Task: estimate the HSE06 hybrid DFT result for MgAs2 in I4122 (on the lattice of CdAs2).
Answer: calculated smallest direct gap 1.423 eV

Task: estimate the HSE06 hybrid DFT result for Mg3Zn2Se5 in C2/m, no. 12.
Answer: calculated smallest direct gap 1.449 eV

Task: estimate the SCAN+rVV10 result for Ba3In4O9 in R-3, no. 148.
Answer: calculated smallest direct gap 2.157 eV

Q: What does DD-r2SCANH+SOC give for Mg3ZnSi2O8 in R-3m, no. 166?
A: The calculated smallest direct gap is 7.756 eV.

Task: estimate the HSE06 hybrid DFT result for Pb3Sn2Se2Te3 in R3m, no. 160.
Answer: calculated smallest direct gap 0.615 eV

Task: estimate the HSE06 hybrid DFT result for Sc3In3YN7 in R3m, no. 160.
Answer: calculated smallest direct gap 3.059 eV and mh* (harmonic average over directions) 0.440 m_e

Task: estimate the r2SCAN0 result for NaInZrSe3 in P21/m (on the lattice of AgInZrSe3).
Answer: calculated smallest direct gap 2.085 eV

Q: What does HSE06 hybrid DFT give for ZnGa2Te4 in P-42m, no. 111?
A: The calculated smallest direct gap is 1.419 eV.
As measured, ZnGa2Te4 (defect chalcopyrite, I-4) has a band gap of 1.35 eV (298 K).

Task: estimate the SCAN0 result for RbK3Na4S4 in I4mm, no. 107 (+5.4% shear strain between [100] and [001]).
Answer: calculated smallest direct gap 4.489 eV

Q: What does r2SCAN0 give for zinc-blende AlP in F-43m, no. 216 (+3% biaxial strain in the (111) plane)?
A: The calculated smallest direct gap is 4.468 eV.
Experiment gives unstrained AlP (zincblende, F-43m) a smallest direct gap of 3.62 eV (298 K).

Task: estimate the HSE06 hybrid DFT result for In2Ga2AlSb5 in R3m, no. 160.
Answer: calculated smallest direct gap 0.323 eV

Q: What does DFT-LDA give for Cd3ZnTe4 in P-43m, no. 215?
A: The calculated smallest direct gap is 0.511 eV.

Q: What does HSE06 hybrid DFT give for B2CSe in I-42d, no. 122 (on the lattice of B2CS)?
A: The calculated smallest direct gap is 1.514 eV.

Q: What does PBEsol0+SOC give for Cu2GaAlS3Se in P1, no. 1 (on the lattice of Cu2InAlS3Se)?
A: The calculated smallest direct gap is 2.826 eV.

Q: What does r2SCAN meta-GGA give for Bi2Ti4O11 in C2/m (+2% biaxial strain in the (001) plane, other dimensions held)?
A: The calculated smallest direct gap is 2.832 eV.

Task: estimate the DSH result for MgZnSeTe in R3m, no. 160 (+0.8% biaxial strain in the (0001) plane).
Answer: calculated smallest direct gap 2.861 eV